Simulation summary

| formula | case | theory | remark | result |
|---|---|---|---|---|
| amorphous Al₂O₃ with 7.2 OH groups/nm² | S atom (bonded to H and C, and to Al of the surface) of intact adsorbed EtSH, at a coverage of 0.90/nm² | r2SCAN ΔSCF on r2SCAN+rVV10 geometries | not checked against measurements; one small patch, and a learned potential made the glass; the surface is metastable, as it has a lower form | core-level S 2p3/2 binding-energy shift (relative to S bonded to H and C in gaseous EtSH) 0.24 eV; initial-state part of the S 2p3/2 shift (relative to S bonded to H and C in gaseous EtSH) 1.35 eV; final-state (screening) part of the S 2p3/2 shift (relative to S bonded to H and C in gaseous EtSH) -1.11 eV |
| bare, unpassivated NiSi(010) (space group No. 62, Pnma setting, b shortest) | S atom (bonded to C, and to Si and Ni of the surface) of intact adsorbed COS, at a coverage of 0.89/nm² | RPBE ΔSCF on r2SCAN+rVV10 geometries | not checked against measurements; the thin slab distorts; the surface is metastable, as it has a lower form | core-level S 2p3/2 binding-energy shift (relative to S bonded to C in gaseous COS, after adding the adsorbate-free surface's work function) -3.69 eV |
| adsorbate-free (111) surface of CoSi₂ with Si/Co/Si as its top three atomic layers | S atom (in OS; bonded to O, and to Co and Si of the surface) of reacted SOCl2 (split into OS (on Co and Si) and 2 × Cl (on Co and Si)), at a coverage of 0.91/nm² | r2SCAN ΔSCF on r2SCAN+rVV10 geometries | not checked against measurements; other products may be lower | core-level S 2p3/2 binding-energy shift (relative to S bonded to O and 2 Cl in gaseous SOCl2, after adding the adsorbate-free surface's work function) -6.11 eV; initial-state part of the S 2p3/2 shift (relative to S bonded to O and 2 Cl in gaseous SOCl2, after adding the adsorbate-free surface's work function) -2.34 eV; final-state (screening) part of the S 2p3/2 shift (relative to S bonded to O and 2 Cl in gaseous SOCl2, after adding the adsorbate-free surface's work function) -3.77 eV |
| Ru(0001)-p(2×2)-O (θ = 1/4, hcp sites) | S atom (in F3S; bonded to 3 F, and to Ru of the surface) of reacted SF4 (split into F3S (on Ru) and F (on Ru)), at a coverage of 0.99/nm² | r2SCAN ΔSCF on r2SCAN+rVV10 geometries | not checked against measurements; other products may be lower | core-level S 2p3/2 binding-energy shift (relative to S bonded to 4 F in gaseous SF4, after adding the adsorbate-free surface's work function) -5.04 eV; initial-state part of the S 2p3/2 shift (relative to S bonded to 4 F in gaseous SF4, after adding the adsorbate-free surface's work function) -0.39 eV; final-state (screening) part of the S 2p3/2 shift (relative to S bonded to 4 F in gaseous SF4, after adding the adsorbate-free surface's work function) -4.65 eV |
| 2×1-reconstructed Si(100) slab with both atoms of every dimer singly H-terminated | S atom (in O2S; bonded to 2 O, and to Si of the surface) of reacted SO2 (inserted into a surface Si-Si bond), at a coverage of 0.85/nm² | r2SCAN ΔSCF on r2SCAN+rVV10 geometries | not checked against measurements; other products may be lower; less sure, as electrons probably drifted into a level that the hole pulls down | core-level S 2p3/2 binding-energy shift (relative to S bonded to 2 O in gaseous SO2) -4.75 eV; final-state (screening) part of the S 2p3/2 shift (relative to S bonded to 2 O in gaseous SO2) -3.36 eV |
| bare Mo(110) slab | S atom (in C4H4S; bonded to C, and to 2 Mo of the surface) of reacted thiophene (rearranged), at a coverage of 0.89/nm² | r2SCAN ΔSCF on r2SCAN+rVV10 geometries | not checked against measurements; other products may be lower | core-level S 2p3/2 binding-energy shift (relative to S bonded to 2 C in gaseous thiophene, after adding the adsorbate-free surface's work function) -2.87 eV; initial-state part of the S 2p3/2 shift (relative to S bonded to 2 C in gaseous thiophene, after adding the adsorbate-free surface's work function) 0.47 eV; final-state (screening) part of the S 2p3/2 shift (relative to S bonded to 2 C in gaseous thiophene, after adding the adsorbate-free surface's work function) -3.34 eV |
| dried amorphous SiO2, with strained, exposed Si and 1.4 free OH per nm² | S atom (bonded to 3 O and C) of intact adsorbed MeSO3H, coverage 0.69 per nm² | HSE06 ΔSCF on r2SCAN+rVV10 geometries | not checked against measurements; one small patch, and a learned potential made the glass; the surface is metastable, as it has a lower form; at best metastable, as a reacted form is lower | core-level S 2p3/2 binding-energy shift (relative to S bonded to 3 O and C in gaseous MeSO3H) 0.92 eV |
| clean RuAl(110) surface | S atom (in C4H9S; bonded to C, and to 2 Ru of the surface) of reacted BuSH (split into C4H9S (on Ru) and H (on Ru)), at a coverage of 1.00/nm² | PBEsol ΔSCF on r2SCAN+rVV10 geometries | not checked against measurements; other products may be lower | core-level S 2p3/2 binding-energy shift (relative to S bonded to H and C in gaseous BuSH, after adding the adsorbate-free surface's work function) -1.89 eV |
| TiN(111), with a full layer of O in the places of the next N, and H on one O in three | S atom (in CH3O3S, which has no bond to the surface; bonded to 3 O and C; accepting an H bond from O) of reacted MeSO3H (split into CH3O3S (with no bond to the surface) and H (on O)), coverage 1.08 per nm² | r2SCAN ΔSCF on r2SCAN+rVV10 geometries | not checked against measurements; an idealized termination; other products may be lower; the hole is probably overscreened in this small cell | core-level S 2p3/2 binding-energy shift (relative to S bonded to 3 O and C in gaseous MeSO3H, after adding the adsorbate-free surface's work function) -2.85 eV; final-state (screening) part of the S 2p3/2 shift (relative to S bonded to 3 O and C in gaseous MeSO3H, after adding the adsorbate-free surface's work function) -1.55 eV |
| clean monoclinic ZrO₂(1̄11) surface | S atom (bonded to H and C, and to Zr of the surface; donating an H bond to O) of intact adsorbed EtSH, at a coverage of 0.75/nm² | r2SCAN ΔSCF on r2SCAN+rVV10 geometries | not checked against measurements | core-level S 2p3/2 binding-energy shift (relative to S bonded to H and C in gaseous EtSH) -0.87 eV; initial-state part of the S 2p3/2 shift (relative to S bonded to H and C in gaseous EtSH) 0.85 eV; final-state (screening) part of the S 2p3/2 shift (relative to S bonded to H and C in gaseous EtSH) -1.72 eV |
| aminated (001)-oriented monoclinic HfO₂ with surface densities of 3.8 nm⁻² for bridging NH₂ and 3.8 nm⁻² for bridging OH | S atom (bonded to H and C, and to Hf of the surface; accepting an H bond from N) of intact adsorbed EtSH, at a coverage of 0.95/nm² | r2SCAN ΔSCF on r2SCAN+rVV10 geometries | not checked against measurements; the surface is metastable, as it has a lower form | core-level S 2p3/2 binding-energy shift (relative to S bonded to H and C in gaseous EtSH) -0.59 eV; initial-state part of the S 2p3/2 shift (relative to S bonded to H and C in gaseous EtSH) 0.89 eV; final-state (screening) part of the S 2p3/2 shift (relative to S bonded to H and C in gaseous EtSH) -1.48 eV |
| bare Co(0001) | S atom (in CH3O2S; bonded to 2 O and C, and to Co of the surface) of reacted MeSO3H (split into CH3O2S (on Co) and OH (on Co)), coverage 1.19 per nm² | PBEsol ΔSCF on r2SCAN+rVV10 geometries | not checked against measurements; other products may be lower | core-level S 2p3/2 binding-energy shift (relative to S bonded to 3 O and C in gaseous MeSO3H, after adding the adsorbate-free surface's work function) -3.46 eV |